Q: What does DFT (PBE) give for a thin film exposing the (10-10) face of ruthenium (thickness ~12 Å, Ir replacing the outermost Ru atoms)?
A: The average nearest-neighbor distance ⟨d<sub>NN</sub>⟩ is 2.636 Å, the thickness between the outermost atoms is 9.960 Å and the first-neighbor distance from a substitutional site to the film's host atoms is 2.620 Å.

Q: What does PBE+D3(BJ) give for a 2D slab of Br2 Cu1 Li1 (space group P-4m2, No. 115) (4L)?
A: The average nearest-neighbor distance ⟨d<sub>NN</sub>⟩ is 2.481 Å, the thickness between the outermost atoms is 18.46 Å and the average layer spacing d<sub>avg</sub> is 5.210 Å.

Q: What does DFT (PBEsol) give for the (0 0 1) surface of Ge1 N2 O1 Si1 (space group P2<sub>1</sub>, No. 4) (9.6 Å slab)?
A: The average nearest-neighbor distance ⟨d<sub>NN</sub>⟩ is 1.701 Å, the height difference between the highest and lowest nuclei in the film is 7.949 Å and the minimum nearest-neighbour distance is 1.663 Å.

Q: What does DFT (r2SCAN) give for the (11-20) surface of eta-Hf<sub>3</sub>N<sub>2</sub> (9.6 Å slab)?
A: The average nearest-neighbor distance ⟨d<sub>NN</sub>⟩ is 2.168 Å, the height difference between the highest and lowest nuclei in the film is 7.986 Å and the minimum nearest-neighbour distance is 2.039 Å.